1. Al replacing Hf in the TaN(001) / a-HfO<sub>2</sub> / TaN(001) stack, interface 1, 2.4 Å from the electrode's outermost plane, site bonded to 1 N and 6 O, 8.0×10¹³ /cm²: r²SCAN (remark: one site in one model; includes another atom's leaving its site; includes a wider rearrangement of the stack; not checked against measurements) ΔH<sub>f</sub> at the electrode Fermi level vs. fcc Al and hcp Hf 0.52 eV
2. Al on Ti's site in a stack of orthorhombic Hf0.5Zr0.5O2 between TiN(111) electrodes, in the electrode's outer plane at interface 1, at a site bonded to 3 N + 1 O + 1 Zr, 6.3×10¹³ per cm²: LAK (remark: one site in one model; includes another atom's leaving its site; far spins add noise; not checked against measurements) ΔH<sub>f</sub> at the electrode Fermi level vs. fcc Al and hcp Ti 1.28 eV
3. vacancy on an O site in a stack of amorphous HfO<sub>2</sub> with TiN(001) electrodes on both sides, in amorphous HfO<sub>2</sub>, 4.3 Å from the outermost electrode layer at interface 2, site with 3 Hf nearest neighbours, areal density 8.6×10¹³ cm⁻²: LAK (remark: one site in one model; not checked against measurements) E<sub>f</sub> at the electrode's E<sub>F</sub> (O<sub>2</sub> molecule reference) 6.61 eV, O scavenging energy, site to electrode interstitial (negative if favorable) 8.52 eV, O scavenging energy with this site's O substituting at an already empty N site in the electrode (negative = energy gain) 2.09 eV, reaction energy for moving this site's oxygen atom to the nearer interface (negative = exothermic) 1.67 eV
4. N replacing O in the TiN(001) / a-Al<sub>2</sub>O<sub>3</sub> / TiN(001) stack, in amorphous Al<sub>2</sub>O<sub>3</sub>, 8.1 Å from the outermost electrode layer at interface 1, site with 3 Al nearest neighbours, areal density 8.6×10¹³ cm⁻²: r²SCAN (remark: one site in one model; includes a wider rearrangement of the stack; not checked against measurements) E<sub>f</sub> at the electrode's E<sub>F</sub> (N<sub>2</sub> and O<sub>2</sub> molecule references) 2.43 eV
5. Mg on Zr's site in a stack of monoclinic ZrO2(010) between TiN(001) electrodes with 5.5 more O per nm², 3.2 Å from the electrode's outer plane at interface 1, in the monoclinic ZrO2, at a site bonded to 7 O, 9.2×10¹³ per cm²: r²SCAN (remark: one site in one model; not checked against measurements) formation energy at the electrode's Fermi level (against hcp Mg and hcp Zr) 2.29 eV
6. vacancy on an O site in a stack of amorphous HfO<sub>2</sub> with Ti<sub>3</sub>AlC(001) electrodes on both sides, in amorphous HfO<sub>2</sub>, 7.0 Å from the outermost electrode layer at interface 1, site with 4 Hf nearest neighbours, areal density 7.2×10¹³ cm⁻²: r²SCAN (remark: one site in one model; not checked against measurements) E<sub>f</sub> at the electrode's E<sub>F</sub> (O<sub>2</sub> molecule reference) 6.41 eV, O scavenging energy, site to electrode interstitial (negative if favorable) 2.04 eV, O scavenging energy with this site's O substituting at an already empty C site in the electrode (negative = energy gain) 0.55 eV, reaction energy for moving this site's oxygen atom to the nearer interface (negative = exothermic) 1.48 eV
7. V_O in an W(110)/m-HfO<sub>2</sub>(010)/W(110) stack, within the monoclinic HfO<sub>2</sub> layer, d = 7.0 Å from the electrode's outermost plane, interface 2, 3 Hf neighbours, 9.4×10¹³ cm^-2: HSE (remark: one site in one model; includes a wider rearrangement of the stack; not checked against measurements) E<sub>f</sub> at the electrode's E<sub>F</sub> (O<sub>2</sub> molecule reference) 6.53 eV, O scavenging energy, site to electrode interstitial (negative if favorable) 7.19 eV, reaction energy for moving this site's oxygen atom to the nearer interface (negative = exothermic) 2.44 eV